DFT results

At the HSE06 ΔSCF on r2SCAN+rVV10 geometries level, a C atom (in C6H17HfN2O; bonded to 3 H and N; one of 2 alike) of the adsorbed product of the step O-Hf(NEtMe)3* + H2O → O-Hf(NEtMe)2(OH)* + HNEtMe (earlier: Hf(NEtMe)4 binds at O-H and loses NEtMe as HNEtMe) on hydroxyl-covered monoclinic HfO2(001) with a bridging OH density of 7.6 × 10¹⁴ cm⁻² (at a coverage of 0.95/nm²) (remark: not checked against measurements; the product may have lower forms) shows a C 1s binding energy shift vs. C bound to 3 H and N in gaseous TEMAH of -0.46 eV.
According to PBEsol + Boltzmann transport, Si-terminated fluorite CoSi2(111) roughened by a half-monolayer strip of its own atoms between two straight steps (cut with its top layer 0.77 Å above the next (Co) layer, steps about 13.0 Å apart, 98 Å² surface cell) (remark: the same calculation in r2SCAN missed its lab check on pure metals) has a 1 − p, with p the Fuchs specularity parameter (0 for specular reflection) of 0.586, a direction-averaged (ρ − ρ_bulk)·d per surface of a thick film of 10.89 μΩ cm nm, a surface-scattering resistivity × thickness per surface of a thick film, for transport along the steps in the [10-1] direction of 6.03 μΩ cm nm and a (ρ − ρ_bulk)·t per surface of a thick film (current along [1-21], ⊥ steps) of 15.77 μΩ cm nm.